Compound; Symmetry; System; Functional; Remark; Result
Ta2Au3; I4/mmm; +1% uniaxial strain along [100]; PET-OMAD-S (machine-learned potential); -; volume 17.0 Å³ per atom
OsZnPb2O6; I4/m; -; MACE-MPA-0 (machine-learned potential); without LO-TO splitting; highest zone-center phonon 680 cm⁻¹
Nb2TaN3; Immm; at p = 6 GPa; DFT-r2SCAN; -; volume 10.6 Å³ per atom
Nb3C2; P4/mbm; -; DFT-HSE06; -; volume 11.9 Å³ per atom
KInSe2; R-3m; -; DFT-r2SCAN; -; electron effective mass 0.17 electron masses
Ni2MgO5; Cmcm; ferromagnetic; DFT-r2SCAN; -; "density of states within about 0.4 eV of the Fermi level 0.278 states/eV per atom; spin polarisation near the Fermi level -0.83 %; largest spin moment on one atom 1.165 μB"
CdHg4S5; I-4; -; DFT-PBEsol; -; formation energy -0.26 eV per atom
ZrHfO2Se2; Pmm2; at p = 5 GPa; vdW-DF-cx; -; volume 18.9 Å³ per atom